Computed values

MACE-MPA-0 (machine-learned potential) run on HoFe3B2 (P6/mmm, hexagonal) finished: lowest optical phonon frequency at Γ (imaginary shown as negative) = 140.4 cm⁻¹
rVV10 run on C18H10F2N2O4 (P-1, triclinic) finished: lowest optical phonon frequency at Γ (imaginary shown as negative) = 58.67 cm⁻¹
PET-OMat-S (machine-learned potential) run on InAl4NSb4 (R3m, rhombohedral) finished: lowest optical phonon frequency at Γ (imaginary shown as negative) = -173.7 cm⁻¹
MACE-MPA-0 (machine-learned potential) run on ScGaAl2O6 (P-3m1, trigonal) finished: lowest optical phonon frequency at Γ (imaginary shown as negative) = 110.7 cm⁻¹
GGA-PBEsol run on trimanganese silicide (Mn3Si) (Pm-3n, cubic) finished: lowest optical phonon frequency at Γ (imaginary shown as negative) = 169.5 cm⁻¹
PET-OMAD-S (machine-learned potential) run on W2GaC (R3m, rhombohedral) finished: lowest optical phonon frequency at Γ (imaginary shown as negative) = 91.60 cm⁻¹
SevenNet-0 (machine-learned potential) run on SrInAgSSe2 (Cmcm, orthorhombic) finished: lowest optical phonon frequency at Γ (imaginary shown as negative) = -49.73 cm⁻¹
r²SCAN+D3(BJ) run on CH3N3O2S (P-1, triclinic), pressurized to 0.5 GPa finished: lowest optical phonon frequency at Γ (imaginary shown as negative) = 51.73 cm⁻¹
GGA-PBEsol run on HgCdSTe (R3m, rhombohedral), ε_biax = +2% in the (0001) plane finished: lowest optical phonon frequency at Γ (imaginary shown as negative) = 22.50 cm⁻¹
r²SCAN+D3(BJ) run on C10H12N2O8S2 (P-1, triclinic), pressurized to 1.5 GPa finished: lowest optical phonon frequency at Γ (imaginary shown as negative) = 65.49 cm⁻¹
rVV10 run on C2H6Cl5TaTe (Cmc21), at 2 GPa finished: lowest optical phonon frequency at Γ (imaginary shown as negative) = 10.63 cm⁻¹
GGA-PBEsol run on Nb4W2CoAl (R-3m, rhombohedral) finished: lowest optical phonon frequency at Γ (imaginary shown as negative) = 102.1 cm⁻¹